DFT results

formula; case; theory; remark; E_ads of the unreacted molecule (negative = bound) [eV]; energy change on going from the separated reactants to the product [eV]
otherwise H-passivated Si(110) surface; reaction PCl3(g) → PCl2* + Cl* (dissociative adsorption) at two bonded surface atoms (bare Si and bare Si), lateral cell area of 1.25 nm²; rev-vdW-DF2//r²SCAN+rVV10; not checked against measurements; -0.53; -2.82